DFT results

| compound | case | theory | remark | transition level above valence band of Al0.25Ga0.75N (+1/0) [eV] |
|---|---|---|---|---|
| V_Al near the interfaces of SiO2 on polar-terminated Al0.25Ga0.75N | 3.9 Å into the Al0.25Ga0.75N from interface 2 (N-face (000-1) Al0.25Ga0.75N against SiO2), site bonded to 4 N | DFT (r2SCAN) | one site in one model; a metastable level in HSE06; a broken-symmetry spin state; the same calculation in HSE06 missed its lab check | 0.14 |